Calculated properties

In₂K₃Br₅ [I4/mmm], +3.38% shear strain between [110] and [001] | DFT (LDA) | ΔE vs. the undeformed cell 0.378 meV/atom | tangential stress 0.109 GPa